Simulation summary

We ran r2SCAN ΔSCF on the nearest metal to an H on metal at interstitial H (charge -1) in amorphous In-Ga-Zn oxide (In:Ga:Zn = 2:1:2) (remark: not checked against measurements; a learned potential made the glass; some sites include a lasting rearrangement of the glass; most sites probably have a lower form) and found that its scatter (1σ) of the core-level Zn 2p binding-energy shift (over 9 sites where that is Zn) is 0.38 eV. When the metal atom (of those within 4 Å) whose 1s level changes most at interstitial H (charge +1) in amorphous InGaZnO4 is calculated with HSE06 ΔSCF on r2SCAN geometries (remark: not checked against measurements; a learned potential made the glass; some sites aren't minima in HSE06; some sites include a lasting rearrangement of the glass), the scatter (1σ) of the core-level Zn 2p binding-energy shift (over 25 sites where that is Zn) is 0.32 eV.